Computed values

We ran RPBE//r²SCAN+rVV10 on the reaction Hf(NMe2)3* + Cl* + HNMe2(g) → Hf(NMe2)4* + HCl(g) at a top Hf atom (originally bonded to 4 O and 3 Cl) on chlorinated monoclinic HfO2(-111), with 9.2 Cl per nm² (1.31 nm² cell) (remark: not checked against measurements; a state may be metastable; includes the strain of a crowded layer; may include a rearrangement of the surface) and found that its reaction energy of ligand uptake is 1.81 eV.
When the reaction ZrCl* + F* + HCl(g) → ZrCl2* + HF(g) at a top Zr atom (originally bonded to 6 F) on β-ZrF₄ (1̄11) facet (1.80 nm² supercell) is calculated with ωB97M-V//r²SCAN+rVV10 (remark: not checked against measurements), the reaction energy of ligand uptake is 0.52 eV.
When the reaction La(OCH3)2* + F* + CH3OH(g) → La(OCH3)3* + HF(g) at a top La atom (originally bonded to 9 F) on (0001) facet of LaF₃ (1.33 nm² supercell) is calculated with rev-vdW-DF2//r²SCAN+rVV10 (remark: not checked against measurements), the reaction energy of ligand uptake is 0.60 eV.
We ran RPBE//r²SCAN+rVV10 on the reaction Zr(tfac)* + Htfac(g) → Zr(tfac)2* + H* (on O) (tfac = trifluoroacetylacetonate) at a top Zr atom (originally bonded to 6 O) on uncovered monoclinic ZrO₂ (1̄11) (1.33 nm² supercell) (remark: not checked against measurements; a state may be metastable; crowded by its periodic images) and found that its reaction energy of ligand uptake is 0.23 eV.
We ran ωB97M-V//r²SCAN+rVV10 on the reaction Al(NMe2)2* + F* + HNMe2(g) → Al(NMe2)3* + HF(g) at a top Al atom (originally bonded to 5 F) on five-coordinate site of α-AlF₃(011̄2) (1.92 nm² supercell) (remark: not checked against measurements; a state may be metastable) and found that its reaction energy of ligand uptake is 1.28 eV.
We ran rev-vdW-DF2//r²SCAN+rVV10 on the reaction Ti(hfac)3* + F* + Hhfac(g) → Ti(hfac)4* + HF(g) at a top Ti atom (originally bonded to 4 O and 2 F) on (101) facet of anatase TiO₂, fluorinated with 10.3 F per nm² (1.16 nm² supercell) (remark: not checked against measurements; a state may be metastable; crowded by its periodic images) and found that its reaction energy of ligand uptake is 0.80 eV.
When the reaction ZnCl2* + NMe3(g) → ZnCl2(NMe3)* at a top Zn atom (originally bonded to 3 O) on bare wurtzite ZnO(10-10) (1.34 nm² cell) is calculated with r²SCAN+rVV10 (remark: not checked against measurements; a state may be metastable), the reaction energy of ligand uptake is -1.25 eV.
When the reaction Al(CH3)2* + F* + CH4(g) → Al(CH3)3* + HF(g) at a top Al atom (originally bonded to 3 O and 3 F) on fluorinated α-Al₂O₃(0001) with 15.3 F/nm² (1.37 nm² supercell) is calculated with RPBE//r²SCAN+rVV10 (remark: not checked against measurements), the reaction energy of ligand uptake is 2.21 eV.
We ran HSE06-D3(BJ)//r²SCAN+rVV10 on the reaction GaCl* + F* + SiCl4(g) → GaCl2* + SiFCl3(g) at a top Ga atom (originally bonded to 5 F) on amorphous GaF3 (1.39 nm² cell) (remark: not checked against measurements; a state may be metastable; one site of one small amorphous model) and found that its reaction energy of ligand uptake is -0.64 eV.
We ran RPBE//r²SCAN+rVV10 on the reaction Hf* + F* + HCl(g) → HfCl* + HF(g) at a top Hf atom (originally bonded to 6 F) on amorphous HfOF₂ (1.39 nm² supercell) (remark: not checked against measurements; one site of one small amorphous model) and found that its reaction energy of ligand uptake is 0.30 eV.
When the reaction Hf(hfac)2* + F* + Hhfac(g) → Hf(hfac)3* + HF(g) at a top Hf atom (originally bonded to 6 F) on amorphous HfF4 (1.39 nm² cell) is calculated with RPBE//r²SCAN+rVV10 (remark: not checked against measurements; a state may be metastable; crowded by its periodic images; includes a rearrangement of the surface; one site of one small amorphous model), the reaction energy of ligand uptake is 1.92 eV.
We ran ωB97M-V//r²SCAN+rVV10 on the reaction Al(OCH3)2* + F* + CH3OH(g) → Al(OCH3)3* + HF(g) at a top Al atom (originally bonded to 4 F and 2 O) on amorphous AlOF (on a reconstructed surface, cell area 1.39 nm²) (remark: not checked against measurements; one site of one small amorphous model) and found that its reaction energy of ligand uptake is 0.28 eV.
When the reaction SnH2* + F* + H2(g) → SnH3* + HF(g) at a top Sn atom (originally bonded to 5 O and 1 F) on fluorinated (110) surface of rutile SnO₂ bearing 9.3 F atoms per nm² (1.29 nm² supercell) is calculated with rev-vdW-DF2//r²SCAN+rVV10 (remark: not checked against measurements; a state may be metastable; sensitive to the slab's thickness), the reaction energy of ligand uptake is 1.68 eV.
We ran HSE06-D3(BJ)//r²SCAN+rVV10 on the reaction Cu* + pyridine(g) → Cu(py)* (py = pyridine) at a top Cu atom (originally bonded to 4 Cl) on (001) facet of CuCl₂ (1.67 nm² supercell) (remark: not checked against measurements; a lower magnetic state may exist; a state may be metastable) and found that its reaction energy of ligand uptake is -0.26 eV.
We ran HSE06-D3(BJ)//r²SCAN+rVV10 on the reaction Hf(CO)* + CO(g) → Hf(CO)2* at a top Hf atom (originally bonded to 6 F) on HfF4(100) (1.52 nm² cell) (remark: not checked against measurements) and found that its reaction energy of ligand uptake is -0.24 eV.
When the reaction Ga(NMe2)2* + F* + HNMe2(g) → Ga(NMe2)3* + HF(g) at a top Ga atom (originally bonded to 3 F and 2 O) on surface-fluorinated β-Ga₂O₃(010), 11.6 F nm⁻² (1.37 nm² supercell) is calculated with RPBE//r²SCAN+rVV10 (remark: not checked against measurements; a state may be metastable; the surface is metastable, as it has a lower form), the reaction energy of ligand uptake is 0.48 eV.